Computed values

[r²SCAN] Ta7Cr6 (space group R-3m): d(log moment)/d(log volume) = 18.6, K = 182 GPa
[r²SCAN] LaFe2B2 (space group I4/mmm): d(log moment)/d(log volume) = 0.82, K = 129 GPa